Simulation summary

Calculations on monolayer puckered GeS (free-standing) containing Cl_S with dielectric-dependent range-separated hybrid r²SCAN yield a maximum stable defect charge q_max of 1 e and a lower limit of the stable charge-state range of -1 e.
Calculations on a Cr substitutional on Ti (Cr(Ti)) in tetragonal TiBaO3 (P4mm) with HSE (remark: the perfect host is probably unstable at 0 K; a charge may not be stable; this method missed its lab check on levels) yield a ZPL energy for electron capture by the 0 charge state of 2.19 eV, a reorganisation energy λ for electron capture by a centre of charge 0 of 1.38 eV, an average phonon energy for electron capture in charge state 0 of 77 meV, a Huang–Rhys factor S (lower bound, electron capture, q = 0) of 17.9, a classical barrier for nonradiative electron capture in the 0 charge state of 0.12 eV and an emission peak energy for radiative electron capture in charge state 0 of 0.81 eV.
With RPBE, we obtain for a Ti substitutional on Si (Ti(Si)) in NbSi2 (P6222) (remark: not checked against measurements) a ΔEf relative to the most stable Ti site (Nb-rich limit set by E_f = 0 for a native defect) of 0.00 eV, a ΔEf relative to the most stable Ti site (Si-rich limit set by E_f = 0 for a native defect) of 5.35 eV and a formation energy relative to the most stable Ti site, at the midpoint of the chemical potential range of 2.20 eV.
Calculations on the reaction BBB* → B2* + B* on Al-terminated RuAl(100) with r²SCAN+rVV10//rev-vdW-DF2 (remark: the same calculation in rev-vdW-DF2 missed its lab check; the saddle has no imaginary mode on a rigid slab; the top lies below the separated reactants or products) yield a forward activation barrier from the adsorbed reactant of 1.98 eV.
With RPBE, we obtain for a single Hf adatom on Mo(110) (remark: the same calculation in r2SCAN+rVV10 missed its lab check on barriers) an Ed (hopping, easiest direction) of 0.334 eV.
With B2GP-PLYP-D3(BJ)//ωB97X-D3(BJ), we obtain for CoCl2(C2H4) → CoCl2 + C2H4 (gas phase) (remark: not checked against measurements) a D_0 of 0.53 eV.
With HSE, we obtain for interstitial Co in In3AlAs4 (P-43m) (an ordered alloy) (remark: a lower state may be missing; a charge may not be stable; unreliable, as a larger cell changes the relaxation energy greatly; this method missed its lab check on levels) a reorganisation energy λ for electron capture by a centre of charge +2 of 0.15 eV and an average phonon energy for electron capture in charge state +2 of 24 meV.
Calculations on the carbon-depositing step CCF* → CF* + C* on the (111) face of iridium with harmonic transition-state theory on optB88-vdW//rev-vdW-DF2 (remark: the same calculation in rev-vdW-DF2 missed its lab check on barriers; the saddle has no imaginary mode on a rigid slab; DFT didn't follow the whole path) yield a log10(kf/s⁻¹) at 200 °C of 6.9, a log10(kf/s⁻¹) at 300 °C of 7.9, a log10(kf/s⁻¹) at 400 °C of 8.6 and a log₁₀(k_−1/s⁻¹), reverse step, per site with θ = 1 for each reacting adsorbate, T = 300 °C of -0.5.
With r²SCAN+rVV10 on rev-vdW-DF2 geometries, we obtain for an ordered monolayer of the alkyne C14H26 (R-C≡CH → RCC* + ½ H2, R = dodecyl) on pristine (111) facet of Cu (molecules packed at 5.21 per nm², 2 to a cell) (remark: this kind of calculation missed its lab check; such changes were mostly too negative) a change in work function after coating (Δφ) of -2.02 eV.
Calculations on a free-standing (110) film of 8 cation layers cut from monoclinic (P21/c) HfO2 (with 3 HCl taken up on each face per 38 Å² cell) with r²SCAN+rVV10 (remark: not checked against measurements; some molecules are loosely bound and turn easily; sensitive to the arrangement of H) yield a mean bond length of Cl bound to 1 cation (at the face with the lower vacuum level) of 2.40 Å, a mean Bader charge of Cl bound to 1 cation (at the face with the lower vacuum level) of -0.64 e, a ⟨M–Cl⟩ bond length of 2-coordinated Cl at the lower-vacuum-level termination of 2.56 angstrom, a mean Bader (AIM) charge per Cl atom bonded to 2 cations at the face whose vacuum level lies lower of -0.67 e, a ⟨M–O⟩ bond length of 3-coordinated O at the lower-vacuum-level termination of 2.07 angstrom and a mean Bader (AIM) charge per O atom bonded to 3 cations at the face whose vacuum level lies lower of -1.29 e.
With HSE, we obtain for a stack of monoclinic HfO2(010) between Pt(111) electrodes (remark: one small model of the interface; run without spin) a number of electrons gained by the electrode per unit interface area from Bader analysis of 0.69 per nm².
With r²SCAN + Landauer transport, we obtain for Cu at the (10-11)[1-210] symmetric tilt grain boundary in hcp Ru (substituting for Ru, 7.6 solute atoms per nm²) (remark: this method missed its lab check on pure metals' clean boundaries; may not be converged) a solute-induced increase in specific grain boundary resistance of 0.125 fΩ m², a RA product of 0.410 fΩ m², a R̄ of 39.9 % and an area-normalized Landauer conductance of 0.9746 ×10¹⁵ S/m².
Calculations on the decomposition CH3CH2C* → CH3CHC* + H* over Al-terminated γ-TiAl(110) with harmonic transition-state theory on rev-vdW-DF2 (remark: this method missed its lab check on barriers) yield a log10(kf/s⁻¹) at 200 °C of 4.5, a log10(kf/s⁻¹) at 300 °C of 5.9, a log10(kf/s⁻¹) at 400 °C of 6.9 and a log₁₀(k_−1/s⁻¹), reverse step, per site with θ = 1 for each reacting adsorbate, T = 300 °C of 4.7.
Calculations on the etch step (*GeH)(*Si)2SiF + HF(g) → (*Si)2SiF2 + *GeH2 (HF breaking the Si-Ge dimer bond) on (100)-oriented Si0.5Ge0.5 with a 2×1 surface whose dimer atoms each carry one H (silicon atom with starting bonds of 1.62 Å to fluorine, 2.35 and 2.36 Å to silicon and 2.46 Å to germanium, losing the 2.46 Å bond, 1.22 nm² simulation cell) with HSE06-D3(BJ)//r²SCAN+rVV10 (remark: r2SCAN+rVV10 missed its lab check on barriers; one random arrangement of the alloy) yield an energy barrier from the adsorbed reactants to the transition state of 1.47 eV, a relative TS energy (separated reactants = 0) of 1.13 eV and a backward activation energy Ea,b of 2.47 eV.
Calculations on gaseous OsO (name: osmium monoxide) with CCSD(T)//ωB97X-D3(BJ) (remark: not checked against measurements) yield an E(neutral) − E(anion) at the anion's equilibrium geometry of 2.18 eV.
With r²SCAN+rVV10, we obtain for Al in place of Hf at the head-to-tail 90° domain wall on (011) in polar orthorhombic (Pca21) HfO2 (a twin that exchanges b and c, by the operation (a,c,b), charge -1, defect at (0, 0, 0) of the non-polar parent's cell, one defect per 74 Å² of wall, wall moving with oxygen staying in its cation tetrahedron) (remark: not checked against measurements; the periodic cell distorts the wall's potential step; the wall slides freely from some places; uncorrected for its images' field, which can attract the wall) a migration barrier for the domain-wall step through the defect, easier direction of 0.001 eV, an activation energy of the single wall step that crosses the defect, taken in the harder direction of 0.259 eV, an overall activation energy for the domain wall to cross the defect, easier direction of 0.395 eV and an Ea for domain-wall motion past the defect (overall, hard direction) of 0.432 eV.
With ωB97M-V/C-PCM//B3LYP-D4, we obtain for Si-C bond breaking by acid hydrolysis (H3O⁺, aqueous) in the SiF3-CH3 cluster model of a low-dielectric-constant organosilicate (1 further explicit water, etchant at 1 mol/L, associative path) (remark: this method missed its lab check; no saddle was found, so a constrained structure stands in for it; in ωB97M-V/SMD it lies below a neighboring minimum, so is no barrier from that side; with so few waters the separated reactants lie too high, so the etchant seems too reactive) a free energy of the Si–O bond-forming transition state TS1 relative to the isolated reactants at 25 °C of 83.6 kJ/mol.
With r²SCAN+rVV10, we obtain for an F atom (in C4F5; bonded to C; one of 5 alike) of reacted hexafluorobutadiene (split into C4F5 (on Co and Si) and F (on Si)) on (111)-oriented CoSi2 with a bare surface ending in the atomic planes Si, Co, Si (adsorbed at an areal density of 0.91/nm²) (remark: other products may be lower) a F–C bond length of 1.37 angstrom and a z coordinate relative to the highest non-hydrogen atom of the slab without adsorbate of 2.1 angstrom.
Calculations on RuTiGe (Ima2) (r2SCAN-optimized geometry with lattice parameters c < a < b) with GGA-PBEsol yield a Sharvin conductance per unit area through the (111) plane of 0.199 ×10¹⁵ S/m².
Calculations on a N substitutional on O (N(O)) in MgO (Fm-3m) (charge +1, spin 1, about D3d symmetry, nucleus: Mg with 5 O at 2.01 to 2.10 Å and 1 N at 2.22 Å, 2.22 Å from the atom with the most spin, mean of 6 alike) with HSE (remark: the isotropic part lacks core polarization) yield an isotropic HFCC of magnesium-25 of 1.81 MHz and a ²⁵Mg axial hyperfine parameter b (A∥ = a + 2b) of -0.57 MHz.
With transition-state theory on rev-vdW-DF2//r²SCAN+rVV10 (no better than guessing on published processes), we obtain for the initial uptake of MoCl5 after the inhibitor butyl(dimethylamino)dimethylsilane (100 Pa; a full layer wherever it stays) on clean Mo(110) vs. amorphous SiO2 with 4.1 OH/nm² (gas-phase precursor at a pressure of 10 Pa) (remark: this method missed its lab check on sticking probabilities; first steps on ideal surfaces, not a film's selectivity; one patch of a glass that a learned potential made; the slab has a lower form; this approach missed its lab check on selectivity; uptake on Mo(110) is rough; uptake on SiO2 is rough) a log10(R_Mo(110)/R_SiO2) for uptake at 250 °C of 11.2 and a log10(R_Mo(110)/R_SiO2) for uptake at 400 °C of 9.7.
Calculations on an O atom (bonded to 1 In, 1 Ga and 2 Zn; 2.82 Å from the defect) at an O vacancy holding two H (charge +2; as one H on metal and a hydroxyl; the missing O was bonded to 2 In and 2 Zn; nearest metals Zn at 1.7 Å, Zn at 1.9 Å, In at 2.9 Å, In at 3.4 Å and Ga at 3.5 Å) in a-InGaZnO4 (cooling rate 270 K/ps) with r²SCAN (remark: such values missed their lab check; a learned potential made the glass; includes a lasting rearrangement of the glass) yield a ¹⁷O quadrupole coupling C_Q (eQV_zz/h) of 1.24 MHz and an asymmetry parameter of the nuclear quadrupole interaction of 0.42.
With r²SCAN on HSE06 geometries, we obtain for a F substitutional on O next to a Si-site vacancy (F(O)–V(Si)) in sinoite (Si2N2O) (q = -1, S = 1, approximate C1 symmetry) an integrated spin density summed over all F sites of 0.00 electrons, an integrated spin density summed over all N sites of 1.93 electrons, an integrated spin density summed over all O sites of 0.03 electrons and an integrated spin density summed over all Si sites of 0.05 electrons.
With transition-state theory on rev-vdW-DF2//r²SCAN+rVV10, we obtain for the reaction Sb(CH3)3(g) → Sb(CH3)2* + CH3* (dissociative adsorption) at two neighbouring rebonded atoms at a step's foot (bare Si and bare Si) on otherwise H-covered Si(001)-2×1 with rebonded SB steps (4.73 nm² cell) (remark: r2SCAN+rVV10 missed its lab check on barriers) a lg(k/s⁻¹), adsorbed state → TS, at 800 °C of 6.9 and a lg(k/s⁻¹), adsorbed state → TS, at 1000 °C of 7.8.
Calculations on a Sc-site vacancy (V(Sc)) in ScSi (Cmcm) with PBEsol + dilute-defect thermodynamics (remark: not checked against measurements) yield an effective defect formation energy in the stoichiometric compound at low temperature of 2.26 eV.
With LAK on r²SCAN geometries, we obtain for an O vacancy (charge +1; the missing O was bonded to 3 Ga; nearest metals Ga at 1.8 Å, Ga at 1.8 Å, Ga at 2.8 Å, Ga at 3.1 Å and Ga at 3.6 Å) in Ga2O3 (amorphous) (remark: not checked against measurements; a learned potential made the glass; this form is never the stable one in HSE06) a standard deviation of the full EPR spectrum due to In, Ga and H hyperfine splittings of 81.3 mT, a root-mean-square width of the entire electron spin resonance spectrum arising from indium, gallium and hydrogen hyperfine interactions (neglecting the nucleus that broadens it most) of 33.2 mT and a normalized participation ratio of the spin density (~180-atom cell) of 0.038.
With scalar-relativistic ωB97M-V, we obtain for a pair of neutral Ne and Pt atoms in vacuum (lowest-energy electronic solution found, head-on encounter, energy as ECM) (remark: not checked against measurements; lacks spin-orbit coupling, which matters here) a distance of closest approach at 1 eV of 1.992 angstrom, a distance of closest approach at 3 eV of 1.701 angstrom, a distance of closest approach at 10 eV of 1.444 angstrom, a distance of closest approach at 30 eV of 1.220 angstrom and a distance of closest approach at 100 eV of 0.970 angstrom.
With r²SCAN+rVV10, we obtain for the etch step (*O)3Si(NH2) + HF(g) → (*O)2SiF(NH2) + *OH (HF breaking the Si-O back bond) on α-cristobalite SiO2 cut along the (101) plane and hydroxylated to 4.9 Q³ Si–OH groups per nm² (periodic slab with a lateral area of 1.63 nm²) a final-state length of the newly formed Si–F bond of 1.60 angstrom and a final-state length of the newly formed O–H bond of 0.96 angstrom.
With PBE0-D3(BJ)/SMD//B3LYP-D4, we obtain for the aqueous cleavage of the Si-O bond of SiF3-OSiF3 (a cluster model of SiO2) by OH⁻ (3 further explicit waters, etchant at 1 mol/L, associative path) (remark: this method missed its lab check) a reactant-complex free energy at 25 °C, referenced to the free reactants of 50.1 kJ/mol, a Gibbs free energy of the intermediate (adduct) relative to the separated reactants at 25 °C of -92.1 kJ/mol, a relative free energy of TS2 at 25 °C (Si-O cleavage, separated reactants taken as zero) of -48.4 kJ/mol and a Gibbs free energy change from the separated reactants to the product complex at 25 °C of -89.7 kJ/mol.
Calculations on a pair of neutral Ba and Pb atoms in vacuum (lowest electronic state found, classical scattering, repulsive part of the potential, vs. center-of-mass energy) with scalar-relativistic MP2 (remark: not checked against measurements) yield a MTCS at 100 eV of 6.53 Å² and a MTCS at 300 eV of 4.16 Å².
Calculations on Cu at an interstitial site (Cu(i)) in cubic TiSrO3 with r²SCAN with HSE06 band edges (remark: a lower state may be missing; less sure for a partly filled d or f shell; the host's gap is unsure) yield an E(+3/+2) - E_VBM of 1.24 eV, an E_CBM - E(+3/+2) of 2.09 eV, an E(+2/+1) - E_VBM of 2.27 eV and an E_CBM - E(+2/+1) of 1.06 eV.
Calculations on Mg on Al's site in CuAu-ordered GaAlAs2 (P-4m2) (an ordered alloy) with HSE (remark: not checked against measurements) yield a most positive thermodynamically stable charge state of 0.00 e and a lower limit of the stable charge states of -1 e.